Calculated properties

[r2SCAN+rVV10 on rescaled PBEsol geometries] hexagonal Ru (No. 194), solute element Mn at the (0001)-oriented free surface, unreconstructed vicinal (01-19) surface with alternating A and B steps, mean terrace width 10.5 Å, Mn substituting for an edge Ru atom of the close-packed B step (triangular microfacet), one Mn per 8.1 Å of step length (remark: relaxed with another moment than this method's; this functional magnetizes the slab): magnetic moment on the Mn atom = 3.9 Bohr magnetons